{"compound": "BaSi6N8", "space_group": "Imm2", "method": "the Bethe-Salpeter equation for an X-ray absorption spectrum (on r2SCAN's bands)", "remark": "at one of N's 3 sites", "BSE absorption cross-section at the first N K-edge peak [Mb]": 2.24}
{"compound": "Cd1 Ge1 In2 N4", "space_group": "Pmn21", "method": "the Bethe-Salpeter equation for an X-ray absorption spectrum (on r2SCAN's bands)", "remark": "at one of N's 3 sites", "BSE absorption cross-section at the first N K-edge peak [Mb]": 2.28}
{"compound": "LaWN3 (lanthanum tungsten nitride)", "space_group": "R3c", "method": "the Bethe-Salpeter equation for an X-ray absorption spectrum (on r2SCAN's bands)", "BSE absorption cross-section at the first N K-edge peak [Mb]": 1.83}
{"compound": "Ti3O3N2", "space_group": "Cmcm", "method": "the Bethe-Salpeter equation for an X-ray absorption spectrum (on r2SCAN's bands)", "BSE absorption cross-section at the first N K-edge peak [Mb]": 2.50}
{"compound": "LaTiO2N", "space_group": "I212121", "method": "the Bethe-Salpeter equation for an X-ray absorption spectrum (on r2SCAN's bands)", "BSE absorption cross-section at the first N K-edge peak [Mb]": 2.25}
{"compound": "calcite-type sodium nitrate", "method": "the Bethe-Salpeter equation for an X-ray absorption spectrum (on r2SCAN's bands)", "BSE absorption cross-section at the first N K-edge peak [Mb]": 7.28}
{"compound": "Er2O2(CN2)", "space_group": "P-3m1", "method": "the Bethe-Salpeter equation for an X-ray absorption spectrum (on r2SCAN's bands)", "BSE absorption cross-section at the first N K-edge peak [Mb]": 5.01}
{"compound": "Cs1 N2 P1", "space_group": "Cmce", "method": "the Bethe-Salpeter equation for an X-ray absorption spectrum (on r2SCAN's bands)", "remark": "at one of N's 2 sites", "BSE absorption cross-section at the first N K-edge peak [Mb]": 2.51}